DFT results

When the (100) surface of TiV2O7 (space group Pa-3) (ending in O over V) is calculated with r2SCAN meta-GGA, the outward shift δz of outer O atoms with respect to mid-slab is -0.18 angstrom.
When a (221)-oriented La2InBi5 surface (space group Cmmm) (outermost layer LaBi, subsurface InBi3) is calculated with r2SCAN+rVV10, the outward shift δz of outer La atoms with respect to mid-slab is -0.25 angstrom and the outward shift δz of outer Bi atoms with respect to mid-slab is 0.10 angstrom.
When the (10-10) surface of Tm6FeSb2 (space group P-62m) (ending in Tm over Sb) is calculated with r2SCAN+rVV10, the outward shift δz of outer Tm atoms with respect to mid-slab is -0.19 angstrom.
When a (100)-oriented Ba2FeSbS5 surface (space group Pnma) (outermost layer S, subsurface Sb) is calculated with r2SCAN+rVV10, the outward shift δz of outer S atoms with respect to mid-slab is -0.24 angstrom.
We ran r2SCAN meta-GGA on the (101) surface of La3NbO7 (space group Cmcm) (ending in half a plane of O over O and O) and found that its outward shift δz of outer O atoms with respect to mid-slab is -0.42 angstrom.
When a (010) slab of ruthenium diboride (RuB2) (space group Pmmn) (outermost layer half a layer of Ru, subsurface B) is calculated with r2SCAN meta-GGA, the outward shift δz of outer Ru atoms with respect to mid-slab is -0.30 angstrom.
We ran r2SCAN+rVV10 on a (010)-oriented ordered Sr0.2Ca0.8Se surface (space group C2/m) (outermost layer SrCa4Se5, subsurface SrCa4Se5) and found that its outward shift δz of outer Ca atoms with respect to mid-slab is -0.25 angstrom, its outward shift δz of outer Se atoms with respect to mid-slab is 0.01 angstrom and its outward shift δz of outer Sr atoms with respect to mid-slab is 0.00 angstrom.
When a (100) slab of minyulite (KAl2(PO4)2(OH)·4H2O) (outermost layer H, subsurface O) is calculated with r2SCAN+rVV10, the outward shift δz of outer H atoms with respect to mid-slab is 0.23 angstrom.